Computed values

oxygen vacancy (V_O) close to the interface between amorphous Al$_2$O$_3$ and amorphous SiO$_2$, 6.1 Å into the amorphous SiO2 from interface 1, total charge 0, reaction: among the atoms of Si-Si + H2O, a step that breaks O-H and forms Si-H
functional: r2SCAN meta-GGA
remark: one path at one site in one model; a more direct path may be much lower; may include a change elsewhere in the stack; the top is that of the reactants' approach, before the bond breaks; the bond breaks after this top; not checked against measurements
transition-state energy, E$_{TS}$, with the bare neutral site and H$_2$O in the gas phase as the energy zero: -0.48 eV

gaseous B(CF3)2, name: bis(trifluoromethyl)boron
functional: binary-encounter-Bethe (BEB) theory on G0W0 levels//ωB97X-D3(BJ)
remark: not checked against measurements
electron energy at which the ionization cross section peaks: 114 eV

clean Mo(110) surface after addition of 4.8 Br/nm², recoil ejection of MoBr from the surface, kick along the outward normal to the group MoBr as a whole with ligands that it shared with its neighbours, which has 10 Mo-Mo and 2 Br-Mo bonds to the surface and whose Mo lies 2.13 Å below the highest atom, 0.84 nm² cell at 0 K
functional: r2SCAN+rVV10 on r2SCAN geometries
remark: the same calculation in r2SCAN missed its lab check on differences between elements' cohesive energies
energy cost of removing a neutral MoBr group with both fragment and surface held rigid: 9.04 eV

tungsten carbide (WC) [P$\bar{6}$m2, no. 187], vacancy-mediated migration of Sc, substitutional on the W site, paired with V_W
functional: RPBE on r2SCAN geometries
remark: not checked against measurements; may not be converged with the cell's size
binding energy of the solute–vacancy pair (positive values mean binding): 0.69 eV

Ge [Fd-3m], S on Ge's site at the 30° Shockley partial, Burgers vector 1/6⟨112⟩, line along ⟨110⟩, glide plane (111), core structure: glide set, with its core atoms paired along the line, one defect per 16.1 Å of line
functional: r2SCAN meta-GGA
remark: this method missed its lab check in Si
dislocation binding energy with the Fermi level at the middle of the band gap, positive if attractive, defect charge +1 in the bulk and 0 at the dislocation core: 1.16 eV
defect–dislocation binding energy for q = 0, positive for attraction: 1.30 eV

Al [Fm-3m], randomly placed Ru atoms on Al sites, 12.0 per 100 lattice sites
functional: LDA on PBEsol geometries
N(E$_F$): 0.37 states/(eV atom)

amorphous In2O3, defect-free, quenched sample 6
functional: HSE06 ΔSCF on r2SCAN geometries
remark: such values missed their lab check; a learned potential made the glass
shift in the average binding-energy separation (O 1s minus In 3d) with respect to crystalline In$_2$O$_3$: -0.10 eV

BPSG oxide with atomic ratios B/Si = 3/14 and P/Si = 2/14 (simulation cell Si$_{28}$B$_6$P$_4$O$_{75}$), reaction Si-O + HBr → Si-Br + H-O of one molecule with one Si-O bond, one representative site, d(Si–O) = 1.62 Å, ∠Si–O–Si = 142°, attacked Si bound to 4 O, leaving O to 2 Si
functional: transition-state theory on r2SCAN+rVV10
remark: not checked against measurements; the glass is a bond-switching model; may be several orders of magnitude too high; rough, as the saddle's unstable mode wasn't resolved; the attacked bond doesn't fully break; no tunnelling or back reaction
log₁₀ k (k in s⁻¹, from the reactant complex, 25 °C): -25.0
log10 of the number of reactions per bond per second at 25 °C when equilibrated with the gas at 1 bar: -25.1

Nb3Al [Pm-3n], free-standing 0.45 nm diameter [111] nanowire, 8 atoms per repeat, as Al2Nb6, 300 K, current along the wire
functional: PBEsol on rescaled r2SCAN geometries
remark: not checked against measurements; partly reconstructed from the ideal cut; functionals differ widely on its moments
G$_{ball}$: 1.00 G₀
ballistic electrical conductance divided by cross-section area: 0.504 ×10¹⁵ S/m²
area-normalized ballistic conductance relative to bulk: 0.502
σ/σ$_{bulk}$ (same constant τ): 0.518
G↑/(G↑ + G↓) in the ballistic limit (↑ = majority spin): 50 %

gaseous HOF, name: hypofluorous acid
functional: binary-encounter-Bethe (BEB) theory on G0W0 levels//ωB97X-D3(BJ)
remark: not checked against measurements
electron energy at which the ionization cross section peaks: 110 eV

wurtzite beryllia [P6$_3$mc, no. 186], interstitial H, q = -1
functional: HSE06 (partly with r2SCAN force constants) + T-matrix
remark: not checked against measurements; the defect's scattering is probably a little low; a charged defect's resonance can depend on the cell's size
lowest resonant phonon-scattering frequency, sharp or broad, from the scattering phase shifts: 9.6 THz

a bilayer of GaSe-type GaInS2 (S-Ga-In-S from the bottom) in AbbA BccB stacking, sites lettered from the bottom, anions in capitals
functional: HSE06 on r2SCAN+rVV10 geometries
remark: not checked against measurements
theoretical band gap E$_g$: 2.33 eV

transition state of the gas-phase ligand exchange Rh(Me-amd)(CO)2 + AlCl3 → RhCl(CO)2 + Al(Me-amd)Cl2, singlet path, step 2 of 2; Me-amd: N,N'-dimethylacetamidinate
functional: ωB97X-D3(BJ)
separation of the aluminum and nitrogen atoms between which the reaction forms a bond: 1.94 angstrom
bond order (Mayer) of the Al–N bond formed on going from reactants to products: 1.33

layered hexagonal (held flat) AlN with Zn on 16.7% of the cation sites and Hf on 16.7% of the cation sites, clamped to the wurtzite phase's (0001) plane at -1% biaxial strain, one quasi-random Al32Zn8Hf8N48 cell
functional: r2SCAN meta-GGA
remark: not checked against measurements
energy referenced to the wurtzite film: 386.7 meV per formula unit

surface reaction H$_2$* + Br* → HBr* + H* on the Si-terminated Mo$_5$Si$_3$(110) surface
functional: RPBE//rev-vdW-DF2
remark: DFT didn't follow the whole path
barrier height from the separately adsorbed reactants: 1.47 eV

molybdenum disilicide (MoSi$_2$) [I4/mmm, no. 139], Be substitutional on Mo, element-rich limits at μ$_i$ = μ$_i$(pure element) or where a vacancy formation energy reaches zero, other compounds neglected
functional: PBEsol on r2SCAN geometries
remark: not checked against measurements; may not be converged with the cell's size
heat of solution of bulk beryllium at the Mo-rich limit: 3.87 eV
heat of solution of bulk beryllium at the Si-rich limit: 2.06 eV

unsupported 6-cation-layer (001) slab cleaved from ferroelectric o-Hf$_{0.5}$Zr$_{0.5}$O$_2$ (Pca21), polar axis c, Hf and Zr in alternate planes, 1×2 cell, with 2 × (OH⁻ added on the positive face and H⁺ added on the negative face), doped with 1 Ce for Hf per 53 Å² cell, dopants in the outermost cation layer at the polarization's negative face
functional: r2SCAN on r2SCAN+rVV10 geometries
remark: not checked against measurements; sensitive to the arrangement of H
Δ[E$_{vac}$(+P face) − E$_{vac}$(−P face)] on doping: -0.53 eV

a-InGaO (In:Ga = 1:5), Ga atom (bonded to 5 O; 3.00 Å from the defect) at interstitial H (charge -1; as a hydroxyl; nearest metals Ga at 2.5 Å, Ga at 2.5 Å, Ga at 2.6 Å, Ga at 2.6 Å and Ga at 3.0 Å)
functional: HSE06 on r2SCAN geometries
remark: such values missed their lab check; a learned potential made the glass; metals trap two of the electrons, and in HSE06 such forms are almost never as stable as charge +1
NQCC C_Q for Ga-71: 14.4 MHz

P_In near the pseudomorphic In$_{0.5}$Ga$_{0.5}$As/InP(001) heterointerface, 1.0 Å into InP from interface no. 1, site having 2 As and 2 P atoms as bonding partners
functional: HSE06 hybrid DFT
remark: one site in one model; this method missed its lab check
P$\bar{3}$1 A$_{iso}$ for the atom with the most unpaired spin in the -1 charge state: 908.1 MHz

BP (F-43m) at 3.12% Ge occupancy of the P site (1.3×10²¹ Ge atoms per cm³), periodic dopants in the neutral charge state, lattice vectors of the r2SCAN-relaxed undoped host, spin-orbit effects omitted
functional: r2SCAN meta-GGA
remark: not checked against measurements
Fermi level position below the valence band maximum: 0.331 eV
conduction band minimum relative to the Fermi level: 1.626 eV

solid BiRh(O2CCF3)4, molecular crystal, space group Pna21, 4 formula units per primitive cell
functional: r2SCAN+rVV10//rev-vdW-DF2
remark: the same calculation in rev-vdW-DF2 missed its lab check on differences between like compounds
static sublimation energy without vibrational contributions: 178.5 kJ/mol
approximate solid-to-gas enthalpy change at 298 K (static energy change − 2RT): 173.5 kJ/mol

gaseous W(NMe2), name: (dimethylamido)tungsten
functional: G0W0@ωB97X-D3(BJ)//ωB97X-D3(BJ)
remark: not checked against measurements
BE of occupied level 1 (levels counted from the highest, degeneracies grouped): 6.0 eV
BE of occupied level 2 (levels counted from the highest, degeneracies grouped): 7.4 eV
BE of occupied level 3 (levels counted from the highest, degeneracies grouped): 7.6 eV
BE of occupied level 4 (levels counted from the highest, degeneracies grouped): 7.6 eV
BE of occupied level 5 (levels counted from the highest, degeneracies grouped): 9.7 eV
BE of occupied level 6 (levels counted from the highest, degeneracies grouped): 12.6 eV

Ge4SeS3 [P-1], Sn on S's site, an ordered alloy, on the 2i site with 3 Ge neighbours at a mean 2.43 Å
functional: r2SCAN+rVV10 with HSE06 band edges
remark: a charge may not be stable
(0/-) thermodynamic transition level above the valence band edge: 0.82 eV
(0/-) thermodynamic transition level below the conduction band edge: 0.79 eV
(-/2-) thermodynamic transition level above the valence band edge: 0.89 eV
(-/2-) thermodynamic transition level below the conduction band edge: 0.73 eV

4H-silicon carbide, pair made of interstitial F and a vanadium substitutional on Si, 4H polytype, charge -1, spin 1/2, on the hexagonal site of Si, about Cs symmetry, nucleus: Si with 4 C at 1.89 to 1.91 Å, 3.11 Å from the atom with the most spin, mean of 2 alike
functional: r2SCAN on HSE06 geometries
local spin population from Voronoi analysis: 0.005 electrons

freestanding rutile-type TiO$_2$ (P42/mnm) nanosheet with (001) faces and a thickness of 10 cation layers, double-sided adsorption, 4 HF per side per (2×2) cell of 84 Å²
functional: PBEsol on r2SCAN+rVV10 geometries
remark: not checked against measurements; sensitive to the arrangement of H
absolute vacuum-level difference between the two surfaces: 0.01 eV

the reaction Ta((CH3)3CN)(N(CH3)2)3(NH3)* → Ta((CH3)3CN)(N(CH3)2)2(NH3)* + N(CH3)2* on N-terminated ε-TaN(10-11)
functional: rev-vdW-DF2
stretched Ta-N bond length in the TS geometry (bond breaking): 2.82 angstrom
imaginary frequency of the transition state (magnitude, rigid slab): 26 1/cm
net atomic Bader charges summed over the adsorbate in the transition state: -0.15 e
ZPVE correction to the forward barrier height: -0.02 eV

a-InGaZnO (In:Ga:Zn = 5:1:3), In atom (with a share of the trapped electrons; neighbours O at 2.17, 2.20, 2.34, 2.41 and 2.56 Å; nearest metal In at 3.03 Å; 1.94 Å from the defect) at an O vacancy (charge 0; the missing O was bonded to 2 In, 1 Ga and 1 Zn; nearest metals In at 1.7 Å, In at 1.9 Å, Zn at 2.6 Å, Ga at 3.2 Å and Ga at 3.3 Å)
functional: r2SCAN meta-GGA
remark: a learned potential made the glass
increase in s-electron count within the atomic sphere relative to the same atom without the defect: 0.11

beta-Si3N4 [P63/m], B on Si's site next to Si on N's site, on the N site with 3 Si neighbours at a mean 1.73 Å, net spin 1 μB at charge +1 and 0 μB at charge 0
functional: r2SCAN meta-GGA
remark: the same atoms are lower as another defect; this method missed its lab check
(+/0) thermodynamic transition level above the valence band edge: 1.15 eV
(+/0) thermodynamic transition level below the conduction band edge: 3.84 eV

gaseous As(OH)2, name: dihydroxoarsenic
functional: binary-encounter-Bethe (BEB) theory on G0W0 levels//ωB97X-D3(BJ)
remark: not checked against measurements
electron energy at which the ionization cross section peaks: 78 eV

homogeneous gas reaction in which IrH(PF$_3$)$_3$ oxidatively adds NH$_3$ to afford IrH$_2$(NH$_2$)(PF$_3$)$_3$
functional: ωB97X-D3(BJ)
remark: a species has a lower, rearranged form; the path may end in a higher isomer of the product; a species is a high-lying triplet, not what would really form
N–H distance in the product (broken bond): 3.63 angstrom
Mayer bond order (MBO) of the cleaved N–H bond in the product: 0.04
new Ir–N bond length in the product: 2.04 angstrom
Mayer bond order of the product's new iridium–nitrogen bond: 0.76
new Ir–H bond length in the product: 1.61 angstrom
Mayer bond order of the product's new iridium–hydrogen bond: 0.81

zinc blende Si$_{0.5}$Ge$_{0.5}$, pair made of interstitial O and the Ge vacancy, chemically ordered alloy, total spin moment of 1 μ_B in the -1 charge state and 0 μ_B in the -2 charge state
functional: r2SCAN meta-GGA
remark: the same atoms are lower as another defect
mass-weighted structural difference ΔQ = (Σ m$_i$ ΔR_i²)^½ between charge states -1 and -2: 2.27 amu^½ Å
ΔR$_{max}$ between charge states -1 and -2: 0.13 angstrom

Al$_3$Pt$_2$ [P$\bar{3}$m1, no. 164], unsupported 0.63-nm-thick nanosheet with (01$\bar{1}$2) faces, made, 9-atomic-layer-thick film
functional: PBEsol + non-self-consistent spin-orbit coupling on rescaled r2SCAN geometries
N(E$_F$): 0.350 states/(eV atom)